HSE06+SOC predicts that valence-band holes in AlCu₂GaS₄ (space group I4̄2m) has a S (900 K, doping 1e+18 cm⁻³) of 736 μV/K, a S (900 K, doping 1e+19 cm⁻³) of 538 μV/K, a S (900 K, doping 1e+20 cm⁻³) of 343 μV/K and a S (900 K, doping 1e+21 cm⁻³) of 174 μV/K.

HSE06+SOC predicts that n-type conduction in hydroxylborite (BH₃Mg₃O₆) has a S (900 K, doping 1e+18 cm⁻³) of -606 μV/K, a S (900 K, doping 1e+19 cm⁻³) of -409 μV/K, a S (900 K, doping 1e+20 cm⁻³) of -218 μV/K and a S (900 K, doping 1e+21 cm⁻³) of -64 μV/K.

HSE06+SOC gives n-type conduction in Al₂BaMg₂N₄ (space group Cm) a S (900 K, doping 1e+18 cm⁻³) of -650 μV/K, a S (900 K, doping 1e+19 cm⁻³) of -452 μV/K, a S (900 K, doping 1e+20 cm⁻³) of -259 μV/K and a S (900 K, doping 1e+21 cm⁻³) of -98 μV/K.

r2SCAN+SOC gives holes in FeP3 (space group P-1) (remark: The undoped crystal's own electrons and holes change the coefficient by 10 μV/K or more up to 10¹⁸ per cm³ at 600 K and up to 10¹⁹ at 900 K, and the second set's often at heavier doping and lower temperature too. Those values, of which some even have their sign reversed, hang on the gap, and on giving electrons and holes the same relaxation time. r2SCAN usually makes a gap too narrow) a S (900 K, doping 1e+18 cm⁻³) of -42 μV/K, a S (900 K, doping 1e+19 cm⁻³) of 407 μV/K, a S (900 K, doping 1e+20 cm⁻³) of 393 μV/K and a S (900 K, doping 1e+21 cm⁻³) of 206 μV/K.